At the BEEF-vdW on rescaled rev-vdW-DF2 geometries level, Sn substituting for one Al atom at a depth of 2.9 Å in Al-terminated NiAl(100) (remark: the same calculation in rev-vdW-DF2 missed its lab check on pure metals) shows an energy change on moving the impurity to this site from an equivalent site 5.7 Å below the surface of -0.11 eV.

According to RPBE on rescaled rev-vdW-DF2 geometries, Sc in place of one Si atom 3.0 Å below the Co/Si-terminated CoSi(100) surface (remark: the same calculation in rev-vdW-DF2 missed its lab check on pure metals) has an energy change on moving the impurity to this site from an equivalent site 4.4 Å below the surface of -0.09 eV.

At the RPBE on r²SCAN geometries level, Hf on Ti's site at the top of the slip by 1/3[-12-10] on (10-10) in Ti in P63/mmc (remark: not checked against measurements) shows a segregation energy at the site closest to the fault plane (negative = bound) of -0.184 eV.

At the RPBE on r²SCAN geometries level, scandium on a zirconium site at a coherent twin boundary on (111) passing through the cation plane in zirconium mononitride in Fm$\bar{3}$m, cubic (remark: not checked against measurements) shows a segregation energy at the site closest to the fault plane (negative = bound) of 0.374 eV and a minimum segregation energy among sites near the fault, negative if attractive of -0.037 eV.

At the PBEsol on rescaled r²SCAN geometries (VASP) level, H interstitial at the (111) CTB in indium(III) phosphide in F$\bar{4}$3m, cubic (rotation-type twin, total supercell charge +1) (remark: not checked against measurements; a relaxation didn't converge; uncertain by about 0.005 eV from the potential step across the fault) shows a minimum segregation energy over sites in the planar fault, for the side of the polar fault on which the defect has the lower energy, negative if bound to the fault of -0.017 eV and a dopant segregation energy at the most favorable site near the fault, taken from the side of the polar fault with the lower dopant energy, negative values meaning segregation is favored of -0.033 eV.

At the BEEF-vdW on rescaled rev-vdW-DF2 geometries level, the Si-terminated (021) surface of C49-TiSi$_{2}$ containing one As-on-Ti point defect at a depth of 1.0 Å (a < c < b axis convention, As leaves the site on relaxation) (remark: the same calculation in rev-vdW-DF2 missed its lab check on pure metals; the real surface would probably be partly covered by its own adatoms; reference state: metastable, as a structure with a displaced host atom lies lower) shows an energy change on moving the impurity to this site from an equivalent site 4.5 Å below the surface of -2.08 eV.

According to RPBE on r²SCAN geometries, Ni on Ir's site at the antiphase boundary on (110) in IrAl in Pm-3m (with a shift of 1/2[1-11], after sliding sideways from the ideal structure) (remark: not checked against measurements; the reference site may not be converged) has a segregation energy at the site closest to the fault plane (negative = bound) of -0.294 eV.

According to RPBE on rescaled rev-vdW-DF2 geometries, one zirconium atom incorporated on the iridium sublattice of IrSi at 0.8 Å below the silicon-terminated (011) face (c > a > b cell setting) (remark: the same calculation in rev-vdW-DF2 missed its lab check on pure metals; reference state: a whole plane shifted sideways, so it may depend on the slab's size) has an energy change on moving the impurity to this site from an equivalent site 3.5 Å below the surface of 0.04 eV.

According to rev-vdW-DF2, substitutional Ni at a site 3.0 Å below the Mo(100) surface (remark: this method missed its lab check on pure metals; reference state: run without spin, though it may be magnetic) has an energy change on moving the impurity to this site from an equivalent site 4.6 Å below the surface of 0.02 eV.

According to r2SCAN meta-GGA, Ta on W's site at the coherent twin boundary on (112) in W in Im-3m (remark: not checked against measurements) has a segregation energy at the site closest to the fault plane (negative = bound) of -0.005 eV.

At the rev-vdW-DF2 level, Sc in place of one Si atom 2.1 Å below the Sc-terminated ScSi(010) surface (axes c < a < b, Sc relaxes off the site) (remark: this method missed its lab check on pure metals; a host atom moved far off its site; reference state: run without spin, though it may be magnetic) shows an energy change on moving the impurity to this site from an equivalent site 5.4 Å below the surface of -0.21 eV.

According to PBEsol on r²SCAN geometries, selenium on the tantalum sublattice at the γ$_{us}$ configuration for (110) slip by 1/2[1$\bar{1}$1] in tantalum metal in Im$\bar{3}$m, cubic (remark: not checked against measurements) has a segregation energy at the site closest to the fault plane (negative = bound) of -0.564 eV.

According to PBEsol on r²SCAN geometries, Ti substituting for Ru at the (110) antiphase boundary in ruthenium aluminide in Pm$\bar{3}$m, cubic (1/2[1$\bar{1}$1] shift, after a sideways translation away from the ideal geometry) (remark: not checked against measurements) has a ΔE$_{seg}$ at the r2SCAN-preferred site near the fault (not the lowest-energy site in the present method), negative if bound of -0.050 eV.

According to PBEsol on r²SCAN geometries, platinum on a zirconium site at an I2-type (0001) stacking fault in zirconium in P6$_{3}$/mmc, hexagonal (remark: not checked against measurements) has a segregation energy at the site closest to the fault plane (negative = bound) of 0.022 eV and a minimum segregation energy among sites near the fault, negative if attractive of -0.176 eV.

According to RPBE on rescaled r²SCAN geometries (VASP), beryllium replacing gold at the intrinsic stacking fault on the (111) plane in gold in Fm$\bar{3}$m, cubic (remark: not checked against measurements; a lower structure may be missing) has a segregation energy at the site closest to the fault plane (negative = bound) of 0.001 eV and a minimum segregation energy among sites near the fault, negative if attractive of -0.006 eV.